## HfTiSi2O8 (Cmmm), 1 + 1 superlattice
PBEsol results
effective mass of electrons: 0.74 m0

## AlGaN2 (P-4m2), 3 + 3 superlattice
PBEsol+D3(BJ) results
effective mass of electrons: 0.25 m0

## MgCdSeS (I212121), 1 + 1 superlattice
revPBE results
effective mass of electrons: 0.19 m0

## Sn2SiGeC4 (P3m1), 3 + 3 superlattice
PBE results
effective mass of electrons: 0.39 m0

## CsKPtC2 (P2/m), 1 + 1 superlattice
PBE results
effective mass of electrons: 0.27 m0

## cubic barium titanium oxide
PBEsol results
effective mass of electrons: 0.57 m0
experiment: BaTiO3 (phase not stated): electron mass = 10 m_e (smallest effective mass, slightly oxygen-deficient)

## In2Al2SbAs2P (Pmm2), 2 + 2 superlattice
PBE results
remark: doubtful: the gap is so narrow that the bands may be inverted
effective mass of electrons: 0.05 m0

## NaAgTe (P4/nmm)
LDA results
remark: doubtful: the gap is so narrow that the bands may be inverted
effective mass of electrons: 0.05 m0

## KNaH2O2 (Pm)
PBE results
effective mass of electrons: 0.51 m0

## KLiTaNbO6 (R3), 2 + 2 superlattice
r2SCAN+D3(BJ)-ATM results
remark: doubtful: the result may have an error that comes from the set-up or the analysis
effective mass of electrons: 1.16 m0

## Sc2AlGaN4 (Cm), 1 + 1 superlattice
PBEsol results
effective mass of electrons: 0.38 m0

## HfZrSiGeO8 (P2), 2 + 2 superlattice
PBE results
remark: doubtful
effective mass of electrons: 2.02 m0

## MoWSSe3 (P3m1), 2 + 2 superlattice
RPBE results
remark: doubtful
effective mass of electrons: 0.57 m0

## half-Heusler TiNiSi
PBE results
effective mass of electrons: 0.93 m0

## tungsten sulfide selenide (P-3m1), 4 + 4 superlattice
GFN1-xTB (tight binding) results
effective mass of electrons: 0.56 m0

## KSnP (P63mc)
LDA results
effective mass of electrons: 0.13 m0